Simulation summary

1. α-GaN, germanium substituting for gallium complexed with a vacancy on the gallium sublattice, charge -1, spin 1/2, about Cs symmetry, nucleus: N with 3 Ga at 1.85 to 1.86 Å, 3.49 Å from the atom with the most spin, mean of 2 alike: hybrid DFT (HSE06) ¹⁴N isotropic hyperfine coupling constant 2.88 MHz, dipolar hyperfine coupling T of ¹⁴N (A∥ = A<sub>iso</sub> + 2T) 1.38 MHz, e²Qq/h (¹⁴N) -2.27 MHz, η 0.11, N↑ − N↓ in the atom's Voronoi cell 0.025 electrons, net s-electron spin within the atom's projector augmented-wave sphere 0.001 electrons
2. molybdenite (MoS<sub>2</sub>) (P6<sub>3</sub>/mmc), oxygen substituting for sulfur complexed with tungsten substituting for molybdenum, 2H polytype, at the measured lattice, charge 0, Cs symmetry, local vibrational mode: the highest of 3: hybrid DFT (HSE06) harmonic frequency 570 1/cm
3. gaseous Mo(iPrCp), name: (isopropylcyclopentadienyl)molybdenum: ωB97X-D3(BJ) min. Mo-C distance (centre to ligand) 2.322 Å, maximum centre-to-ligand Mo–C distance 2.577 Å
4. Ti-Cu compound Ti<sub>2</sub>Cu (I4/mmm), at the r2SCAN equilibrium geometry: LAK + Boltzmann transport with a constant relaxation time (remark: the same calculation in r2SCAN missed its lab check on Hall coefficients for a constant mean free path) weak-field ordinary Hall coefficient at 295 K with the magnetic field along the a axis 7.04 ×10⁻¹⁰ m³/C, ordinary weak-field Hall coefficient at 295 K with the field along the c axis (negative for electron-like carriers) 0.850 ×10⁻¹⁰ m³/C, directional mean of the ordinary Hall coefficient for ω<sub>cτ</sub> ≪ 1 at 295 K (R<sub>H</sub> < 0 for electrons) 4.97 ×10⁻¹⁰ m³/C
5. amorphous ternary oxide containing gallium and zinc in a mole ratio of 2 to 1, O atom (bonded to 3 Ga; 2.70 Å from the defect) at an O vacancy holding one H (charge -1; as H on metal; the missing O was bonded to 3 Ga; nearest metals Ga at 1.4 Å, Ga at 1.6 Å, Ga at 2.2 Å, Ga at 3.4 Å and Zn at 3.4 Å): DFT (r2SCAN) (remark: not checked against measurements; a learned potential made the glass; metals trap two of the electrons, and in HSE06 such forms are almost never as stable as charge +1; without the cell's charged background, about 0.2 eV higher per unit of positive charge; with the core hole its sign may differ) initial-state O 1s core-level binding energy shift relative to the O average in the defect-free film -0.73 eV, change in the atom's initial-state O 1s binding energy on introducing the defect -0.20 eV
6. a-InGaZnO (In:Ga:Zn = 10:1:1), O atom (bonded to 3 In and 1 Zn at 1.92 to 2.20 Å), quenched sample no. 4, free of defects: r²SCAN with semicore states (remark: such values missed their lab check; a learned potential made the glass) C_Q (e²qQ/h) of ¹⁷O -2.20 MHz
7. amorphous InGaZnO4, H atom (of a hydroxyl; nearest O at 0.979 and 1.81 Å; its O has Zn at 1.93 Å (which has 4 O), In at 2.13 Å (6 O), Zn at 2.17 Å (5 O)) at interstitial H (charge +1; as a hydroxyl; nearest metals Zn at 2.2 Å, Zn at 2.4 Å, In at 2.5 Å, Ga at 2.7 Å and Ga at 2.8 Å): LAK on r²SCAN geometries (remark: such values missed their lab check, which had only other elements; a learned potential made the glass) C_Q (e²qQ/h) of ²H 0.249 MHz, quadrupole asymmetry parameter η 0.04
8. pseudomorphic ruthenium on a single layer of MoS<sub>2</sub>, θ = 3 ML: r²SCAN+rVV10 E<sub>vac</sub> − E<sub>F</sub> 4.25 eV, minimum first-layer–substrate S distance 2.22 Å, Bader partial charge per atom in the first layer 0.17 e, magnitude of the topmost atomic layer's Hirshfeld magnetic moment per atom (spin only) 1.79 μB, top-layer d-band center, ε<sub>d</sub> − E<sub>F</sub> -1.36 eV
9. sudburyite (PdSb) (P63/mmc), r2SCAN structure: LAK + Boltzmann transport with a constant mean free path (remark: the same calculation in r2SCAN missed its lab check) apparent carrier concentration from the magnitude of the mean Hall coefficient at 295 K 7.46 ×10²² cm⁻³, carrier Hall mobility normalised to a mean free path of 1 nm at 295 K 0.799 cm²/Vs
10. Si-I, substitutional platinum complexed with an interstitial hydrogen atom, charge 0, spin 1/2, about Cs symmetry, nucleus: H with 1 Pt at 1.62 Å, part of the defect, 1.62 Å from the atom with the most spin: hybrid DFT (HSE06) ¹H Fermi contact coupling -11.3 MHz, axial component b of the ¹H hyperfine tensor (with A∥ = a + 2b) -2.00 MHz, N↑ − N↓ in the atom's Voronoi cell 0.014 electrons, net s-electron spin within the atom's projector augmented-wave sphere -0.003 electrons
11. BaMo3Se3 (P63/m), r2SCAN structure: hybrid DFT (HSE06) specific Sharvin conductance, (0001) plane 0.340 ×10¹⁵ S/m², specific Sharvin conductance, (10-10) plane 0.0314 ×10¹⁵ S/m², specific Sharvin conductance, (11-20) plane 0.0311 ×10¹⁵ S/m², specific Sharvin conductance, (10-11) plane 0.299 ×10¹⁵ S/m²
12. bare GaSb(110) with adsorbed AlMe2Cl, non-dissociative adsorption, θ = 0.63 nm⁻²: rev-vdW-DF2//r²SCAN+rVV10 (remark: the same calculation in r2SCAN+rVV10 missed its lab check) adsorption energy relative to half a free dimethylaluminium chloride molecule, [AlMe2Cl]2 -0.53 eV
13. ZrO<sub>2</sub> (Pca2₁) doped with Ti at 3.12% of the cation sublattice, zero pressure, one Zr<sub>31</sub>TiO<sub>64</sub> SQS: hybrid DFT (HSE06) (remark: not checked against measurements) lattice parameter a 5.271 Å, cell length b 5.047 Å, lattice parameter c 5.077 Å
14. dissociative electron ionisation of an isolated SiCl(OH)<sub>3</sub> molecule into Si(OH)<sub>3</sub>⁺, atomic chlorine and 2 outgoing electrons: r²SCAN-D4//ωB97X-D3(BJ) (remark: not checked against measurements) thermodynamic threshold (T = 0 K) 11.81 eV
15. TiN (titanium nitride) (Fm-3m), (311) facet, N atom 1.12 Å below the topmost atom on the N-terminated side of a relaxed 15.3 Å thick (1×1) slab, other side Ti-terminated, cleaved between planes 0.64 Å apart: DFT (r2SCAN) (remark: r2SCAN probably overstates the clean faces' magnetism) outward relaxation relative to the bulk-terminated position -0.04 Å, in-plane shift Δr<sub>∥</sub> from the bulk lattice site 0.02 Å, Bader effective charge Q -1.68 e, minimum N-Ti distance 2.031 Å, atomic magnetic moment 0.00 μB
16. the aqueous cleavage of the Si-C bond of Si(CH2SiH3)(OH)2-CH2SiH3 (a cluster model of SiC or SiCO) by water, 3 further explicit waters, in pure water, direct path with no adduct: PBE0-D3(BJ)/SMD//B3LYP-D4 (remark: this method missed its lab check; the change with temperature is unreliable) log10(k<sub>Eyring</sub>/s⁻¹) per bond at 80 °C in pure water -15.5, log10(k<sub>Eyring</sub>/s⁻¹) per bond at 160 °C in pure water -12.0
17. cubic Y<sub>2</sub>O<sub>3</sub> (Ia-3), silicon substituting for yttrium complexed with a vacancy on the yttrium sublattice, charge -2, C1 symmetry, local vibrational mode: the 4th highest of 4, mainly a stretch of O-Si: DFT (r2SCAN) kinetic energy distribution (KED) fraction for the most strongly contributing of 3 O atoms located 1.69 Å from the defect Si 0.50, fraction of the mode's kinetic energy on an O atom 1.69 Å from the defect's Si (2nd largest fraction among 3 such atoms) 0.16, mode kinetic energy fraction on the defect Si 0.15, fractional contribution to the kinetic energy of the mode from one oxygen atom located 1.64 Å from the defect silicon 0.09, KE(O)/KE(mode) for O at 1.69 Å from defect Si (3rd highest ratio of 3 such atoms) 0.06
18. NiH(tmeda)Cl adsorbed on Ni(111), tmeda: tetramethylethylenediamine: rev-vdW-DF2 (remark: some starts fell apart, so it may be short-lived) net atoms-in-molecules (AIM) charge of the adsorbate -0.10 e, adsorption-induced work function shift Δφ for a surface area of 1.32 nm² per adsorbate -1.78 eV, highest harmonic wavenumber of the adsorbate 3042 1/cm
19. rutile TiO<sub>2</sub> supercell (12 formula units) containing 2 oxygen vacancies and 4 Al substituting for Ti, lowest arrangement found, stress-free, space group Pmma, the ideal rutile cell's axes a ≤ b, single domain at 0 K and fixed strain: DFT (PBEsol) (remark: the same calculation in r2SCAN+rVV10 missed its lab check; undoped rutile TiO2 comes out much too soft) lowest eigenvalue of ε(0) 17.0, intermediate principal component of the diagonalized static dielectric tensor 24.4, maximum static dielectric eigenvalue ε<sub>max</sub> 45.0
20. gaseous NiF3, name: nickel trifluoride: B2GP-PLYP-D3(BJ)//ωB97X-D3(BJ) (remark: not checked against measurements; the double hybrid and the other functionals disagree; an electronic state is unsure; not a one-electron transition, so may not be a spectrum's first strong band) IP_vert 14.34 eV
21. atomic H adsorbed on Al-terminated θ-CuAl2(001) precovered with 4.1 CH3 per nm², lateral cell area: 1.46 nm²: RPBE//rev-vdW-DF2 (remark: the same calculation in rev-vdW-DF2 missed its lab check on clean surfaces; the surface itself rearranges) energy of formation from H<sub>2</sub>(g) -0.04 eV, change in adsorption energy relative to the clean surface (positive = weaker binding) 0.00 eV
22. polar Pca2₁ phase of HfO<sub>2</sub> with 12.5 cat.% Y and compensating vacancies on 3.12% of O sites, (111) film, +2% biaxial strain, Hf<sub>28</sub>Y<sub>4</sub>O<sub>62</sub> SQS cell, single domain, axis 1 = long axis, axis 3 ∥ P (fluorite reference): r²SCAN+rVV10 (remark: not checked against measurements; functionals disagree widely) out-of-plane d<sub>33</sub>,f of a substrate-clamped film 7.72 pm/V
23. CaCu2Ge2 (I4/mmm), averaged over orientations, single crystal with fully diffuse surfaces: PBEsol + a Boltzmann size-effect model (remark: not checked against measurements; its bulk resistivity comes from a calculation that missed its lab check) resistivity of a 5 nm wide square wire at 295 K 35.2 μΩ·cm, resistivity of a 10 nm wide square wire at 295 K 22.6 μΩ·cm, resistivity of a 20 nm wide square wire at 295 K 16.2 μΩ·cm, resistivity of a 50 nm wide square wire at 295 K 12.5 μΩ·cm
24. TiSi2 (Fddd), off-center O on Ti's site, with a the shortest axis and c the longest: RPBE + defect scattering theory (remark: not checked against measurements) isotropic average of the dilute-limit defect resistivity per at.% 26.8 μΩ cm per at.%
25. a-InGaZnO (In:Ga:Zn = 1:3:6), Zn atom (bonded to 4 O; 2.65 Å from the defect) at interstitial H (charge -1; as a hydroxyl; nearest metals Ga at 2.4 Å, Zn at 2.6 Å, In at 2.7 Å, In at 2.7 Å and Zn at 3.0 Å): HSE06 on r²SCAN geometries (remark: such values missed their lab check; a learned potential made the glass; metals trap two of the electrons, and in HSE06 such forms are almost never as stable as charge +1) ⁶⁷Zn NQCC (C_Q) -13.8 MHz
26. O vacancy with 2 neighboring O replaced by 2 N, near the a-Al<sub>2</sub>O<sub>3</sub>/a-InGaZnO<sub>4</sub> interface, 1.5 angstroms inside the InGaZnO<sub>4</sub> (amorphous) from interface 1: hybrid DFT (HSE06) (remark: one site in one model; the defect moves or rebonds away from this site) net spin moment, q = +4 2 μB, largest atomic Hirshfeld spin population, on N, charge state +4 0.80 μB
27. a 2-atom W cluster on bare θ-TaN(0001), ending in Ta, lowest form found, unreacted with the surface: DFT (PBEsol) (remark: the same calculation in r2SCAN+rVV10 missed its lab check) island binding energy per atom with respect to well-separated adatoms (> 0 if bound) 0.50 eV, dissociation energy for loss of one atom as an isolated adatom 1.01 eV, formation energy per metal atom (reference: bulk metal) 1.47 eV, per-atom atomisation energy of the adsorbed cluster into gas-phase atoms, leaving the clean slab 7.67 eV
28. α-AlF3 (R-3c), interstitial N: DFT (r2SCAN) Bader charge on N for defect charge state q = +1 0.40 e, Bader charge on N for defect charge state q = 0 -0.51 e, Bader charge on N for defect charge state q = -1 -1.19 e
29. H-terminated 4H-SiC(000-1) with bilayer steps, reaction CH3(g) + H* → CH4(g) (abstraction by a radical) at a surface Si atom at a step's edge, lateral cell area of 2.62 nm²: rev-vdW-DF2//r²SCAN+rVV10 (remark: not checked against measurements) adsorption energy prior to reaction, negative for binding -0.13 eV, E(separated products) − E(separated reactants) -0.92 eV, reaction energy ΔE, separated reactants → adsorbed products (before desorption) -1.07 eV, desorption energy of the volatile product 0.15 eV
30. Y-Pd compound Y<sub>3</sub>Pd<sub>2</sub> (R-3), at the r2SCAN equilibrium geometry: DFT (r2SCAN) (remark: a lower, magnetic state may exist) specific Sharvin conductance, (0001) plane 0.316 ×10¹⁵ S/m², specific Sharvin conductance, (10-10) plane 0.255 ×10¹⁵ S/m², specific Sharvin conductance, (11-20) plane 0.255 ×10¹⁵ S/m², specific Sharvin conductance, (10-11) plane 0.269 ×10¹⁵ S/m²
31. Nb-Rh compound NbRh (P4/mmm), at the r2SCAN equilibrium geometry: HSE06 + Boltzmann transport with a constant mean free path (remark: not checked against measurements; the lattice has imaginary phonons at 295 K in one or more functionals) transverse orbital magnetoresistance Δρ/ρ at Bλ = 100 T nm (averaged over three axes) 0.37 %, transverse orbital magnetoresistance Δρ/ρ at Bλ = 1000 T nm (averaged over three axes) 13 %, longitudinal orbital MR ratio [ρ(B) − ρ(0)]/ρ(0) at Bℓ = 100 T nm, three-axis mean 0.14 %, longitudinal orbital MR ratio [ρ(B) − ρ(0)]/ρ(0) at Bℓ = 1000 T nm, three-axis mean 5.4 %
32. MoO<sub>2</sub>Cl(OH) → MoO<sub>2</sub>(OH) + Cl (gas phase): B2GP-PLYP-D3(BJ)//ωB97X-D3(BJ) (remark: not checked against measurements) D_0 4.40 eV